Calculated properties

Hf$_{0.5}$Zr$_{0.5}$O$_{2}$ in the polar orthorhombic Pca2_1 structure doped with Si at 6.25% of cation sites and containing uncompensated O vacancies at 1.56% of O sites, stress-free, single Hf$_{15}$Zr$_{15}$Si$_{2}$O$_{63}$ special quasirandom structure, collective polarization reversal through the nonpolar tetragonal intermediate | HSE06 on r2SCAN+rVV10 geometries (remark: the tetragonal structure is distorted) | calculated band gap (at the transition state): 2.15 eV
perovskite BaTiO$_{3}$ supercell of 8 formula units with 1 Ba replaced by La and another 1 by Li, lowest-energy arrangement identified, zero stress, space group P4mm | HSE06 on r2SCAN+rVV10 geometries (remark: not checked against measurements) | calculated band gap: 3.35 eV
bilayer of CdI$_{2}$-type ZnBr$_{2}$ on ZrS$_{2}$ with parallel layers in AbC/AbC stacking, stacking sequence read from the bottom up, capital letters denote anions, lattice-matched by strain | HSE06 on r2SCAN+rVV10 geometries (remark: not checked against measurements) | calculated band gap: 2.08 eV
Ho-doped monoclinic HfO$_{2}$ (P21/c) with Ho on 12.5% of cation sites and charge-compensating vacancies on 3.12% of O sites, unstressed, disorder represented by a single Hf$_{28}$Ho$_{4}$O$_{62}$ quasirandom cell | DFT-PBEsol (remark: not checked against measurements; 4f levels left out) | calculated band gap (counting any defect levels): 3.68 eV